Computed values

Within transition-state theory on rev-vdW-DF2//r2SCAN+rVV10, the reaction O-H* + Ru(EtCp)(dmpd) → O-Ru(EtCp)* + Hdmpd (Ru(EtCp)(dmpd) = (2,4-dimethylpentadienyl)(ethylcyclopentadienyl)ruthenium) at a full inhibitor layer of (dimethylamino)trimethylsilane (bound by SiMe3(NMe2) + H* → SiC3H9* + C2H7N; 2.8 per nm²), less one molecule per cell, on amorphous SiO<sub>2</sub> with 4.1 OH/nm² (1.45 nm² supercell, gas pressure 10 Pa) (remark: not checked against measurements; one patch of a glass that a learned potential made; the slab has a lower form; with estimated vibrations) is found to have an E<sub>a</sub> for desorption of the gaseous product (Arrhenius, 250 °C) of 1.02 eV and a log10(k<sub>des</sub>/s⁻¹) of the gaseous product at 250 °C of 9.8.

Within transition-state theory on r2SCAN+rVV10, the reaction [C6H5S]* + MoO2Cl2 → Cl* + [C6H5S]MoO2Cl at a full inhibitor layer of benzenethiol (bound by PhSH + OH* → C6H5S* + H2O; 2.7 per nm²) on amorphous Al<sub>2</sub>O<sub>3</sub> with 7.2 OH/nm² (1.11 nm² supercell, gas pressure 10 Pa) (remark: not checked against measurements; one patch of a glass that a learned potential made; the slab has a lower form; with estimated vibrations) is found to have an E<sub>a</sub> for desorption of the gaseous product (Arrhenius, 400 °C) of 1.07 eV, a log10 A (s⁻¹) for desorption of the gaseous product at 400 °C of 18.3 and a log10(k<sub>des</sub>/s⁻¹) of the gaseous product at 400 °C of 10.3.

Within transition-state theory on ωB97M-V//r2SCAN+rVV10, the reaction [C2H3O2]* + Ru(tmm)(CO)3 → [C2H3O2]Ru(tmm)(CO)2* + CO (Ru(tmm)(CO)3 = tricarbonyl(trimethylenemethane)ruthenium) at a full inhibitor layer of acetic acid (bound by AcOH + OH* → C2H3O2* + H2O; 6.7 per nm²), less one molecule per cell, on amorphous HfO<sub>2</sub> with 6.7 OH/nm² (1.19 nm² supercell, gas pressure 10 Pa) (remark: not checked against measurements; one patch of a glass that a learned potential made; with estimated vibrations) is found to have an E<sub>a</sub> for desorption of the gaseous product (Arrhenius, 250 °C) of 0.17 eV and a log10(k<sub>des</sub>/s⁻¹) of the gaseous product at 250 °C of 12.2.

The reaction [C2H5O]* + MoO2Cl2 → Cl* + [C2H5O]MoO2Cl at a full inhibitor layer of ethanol (bound by EtOH → C2H5O* + ½ H2; 5.7 per nm²) on bare Ru(0001) (1.57 nm² cell, gas at 10 Pa) was studied in transition-state theory on r2SCAN+rVV10 (remark: not checked against measurements; with estimated vibrations), where its E<sub>a</sub> for desorption of the gaseous product (Arrhenius, 400 °C) equals 1.00 eV, its log10 A (s⁻¹) for desorption of the gaseous product at 400 °C equals 18.6 and its log10(k<sub>des</sub>/s⁻¹) of the gaseous product at 400 °C equals 11.1.

The reaction [C4H9S]* + MoCl5 → Cl* + [C4H9S]MoCl4 at a full inhibitor layer of butanethiol (bound by BuSH + OH* → C4H9S* + H2O; 4.1 per nm²) on amorphous WO<sub>3</sub> slab with a surface OH density of 4.1 per nm², modeling the native oxide on tungsten (1.46 nm² supercell, gas pressure 10 Pa) was studied in transition-state theory on r2SCAN+rVV10 (remark: not checked against measurements; a structure isn't fully relaxed; one patch of a glass that a learned potential made; other bonds change too; with estimated vibrations), where its E<sub>a</sub> for desorption of the gaseous product (Arrhenius, 400 °C) equals 0.91 eV, its log10 A (s⁻¹) for desorption of the gaseous product at 400 °C equals 19.1 and its log10(k<sub>des</sub>/s⁻¹) of the gaseous product at 400 °C equals 12.3.

Within transition-state theory on rev-vdW-DF2//r2SCAN+rVV10, the reaction N-H* + Si2Cl6 → N-Si(SiCl3)Cl2* + HCl on amorphous Si<sub>3</sub>N<sub>4</sub> with 4.3 NH<sub>2</sub> and 4.3 NH per 100 Å² of surface (1.16 nm² supercell, gas pressure 10 Pa) (remark: not checked against measurements; its edge-sharing tetrahedra may be unusually reactive; one patch of a glass that a learned potential made; the adsorbed by-product has given its proton to another atom; the slab has a lower form) is found to have an E<sub>a</sub> for desorption of the gaseous product (Arrhenius, 250 °C) of 0.64 eV and a log10(k<sub>des</sub>/s⁻¹) of the gaseous product at 250 °C of 10.4.

The reaction O-H* + HfCl4 → O-HfCl3* + HCl on wurtzite CoO(0001) with 5.7 bridging OH per nm² (a model of cobalt's native oxide) (1.40 nm² cell, gas at 10 Pa) was studied in transition-state theory on optB88-vdW//r2SCAN+rVV10 (remark: not checked against measurements; other bonds change too; this method nearly closes the oxide's gap; with estimated vibrations), where its E<sub>a</sub> for desorption of the gaseous product (Arrhenius, 250 °C) equals 0.33 eV and its log10(k<sub>des</sub>/s⁻¹) of the gaseous product at 250 °C equals 12.7.

The reaction O-H* + Mo(MeCp)(CO)2(NO) → O-Mo(CO)2(NO)* + MeCpH (Mo(MeCp)(CO)2(NO) = dicarbonyl(methylcyclopentadienyl)(nitrosyl)molybdenum) on Cu<sub>2</sub>O(100) with 5.6 bridging OH/nm² (model of native copper oxide) (1.43 nm² supercell, gas pressure 10 Pa) was studied in transition-state theory on r2SCAN+rVV10 (remark: not checked against measurements), where its E<sub>a</sub> for desorption of the gaseous product (Arrhenius, 250 °C) equals 0.56 eV, its log10 A (s⁻¹) for desorption of the gaseous product at 250 °C equals 18.2 and its log10(k<sub>des</sub>/s⁻¹) of the gaseous product at 250 °C equals 12.8.

The reaction C4H9S* + H* → BuSH at a full inhibitor layer of butanethiol (bound by BuSH + OH* → C4H9S* + H2O; 2.7 per nm²) on amorphous TiO2 with 4.1 OH per nm² (1.46 nm² cell) was studied in transition-state theory on rev-vdW-DF2//r2SCAN+rVV10 (remark: r2SCAN+rVV10 missed its lab check on layers' densities and losses; one patch of a glass that a learned potential made; the reference surface relaxed to a lower form), where its E<sub>a</sub> for desorption of the gaseous product (Arrhenius, 250 °C) equals 0.79 eV and its log10(k<sub>des</sub>/s⁻¹) of the gaseous product at 250 °C equals 10.0.

The reaction O-H* + HfCp(OMe)3 → O-Hf(OMe)3* + CpH (HfCp(OMe)3 = (cyclopentadienyl)trimethoxohafnium) on hydroxylated (-111) surface of monoclinic ZrO<sub>2</sub>, with 4.5 bridging OH groups per nm² (1.33 nm² supercell, gas pressure 10 Pa) was studied in transition-state theory on HSE06-D3(BJ)//r2SCAN+rVV10 (remark: not checked against measurements), where its E<sub>a</sub> for desorption of the gaseous product (Arrhenius, 250 °C) equals 0.70 eV and its log10(k<sub>des</sub>/s⁻¹) of the gaseous product at 250 °C equals 9.2.

The reaction O-H* + MoOCl4 → O-MoOCl3* + HCl on (0001) face of 4H-SiC with a single OH on every outermost silicon (0.98 nm² supercell, gas pressure 10 Pa) was studied in transition-state theory on optB88-vdW//r2SCAN+rVV10 (remark: not checked against measurements; on the hexagonally stacked one of this polytype's two terraces), where its E<sub>a</sub> for desorption of the gaseous product (Arrhenius, 250 °C) equals 0.24 eV and its log10(k<sub>des</sub>/s⁻¹) of the gaseous product at 250 °C equals 12.4.

Within transition-state theory on r2SCAN+rVV10, the reaction Cl* + aniline → NHPh* + HCl on Si(100)-(2×1) with two Cl per dimer, one on each dimer atom (1.18 nm² supercell, gas pressure 10 Pa) (remark: not checked against measurements) is found to have an E<sub>a</sub> for desorption of the gaseous product (Arrhenius, 250 °C) of 0.15 eV, a log10 A (s⁻¹) for desorption of the gaseous product at 250 °C of 13.5 and a log10(k<sub>des</sub>/s⁻¹) of the gaseous product at 250 °C of 12.0.